Within r2SCAN on r2SCAN+rVV10 geometries, a surface Zn atom (bonded to 4 O, and to O of the adsorbate; 2.4 Å below the adsorbate-free surface's top heavy atom) beside the adsorbed product of the step O-AlCl2* + H2O → O-AlCl(OH)* + HCl (earlier: AlCl3 monomer binds at O-H and loses Cl as HCl) on amorphous InGaZnO4 surface at a coverage of 6.9 OH per nm² (coverage 0.86 per nm²) (remark: one small patch, and a learned potential made the glass; the surface is metastable, as it has a lower form; the product may have lower forms) is found to have a Q_Bader of Zn (ground state) of 1.35 e and a net Bader charge of the core-ionized zinc atom, core-hole charge included of 1.96 e.

Within r2SCAN, the silicon-copper pair (Si_{Zn}–Cu_{Zn}) in zincite (ZnO) (charge +1) is found to have an avg. Bader charge (2 Zn sites, 4.1 Å from defect center) of 1.27 e, an avg. Bader charge (2 Zn sites, 4.4 Å from defect center) of 1.28 e, an avg. Bader charge (2 Zn sites, 4.5 Å from defect center) of 1.28 e and a Zn Bader charge (one atom, 4.7 Å from the defect center) of 1.27 e.